With GFN1-xTB (tight binding), we obtain for silver (Ag) in Fm-3m, no. 225 a ΔE vs. HCP of -6.10 meV atom⁻¹.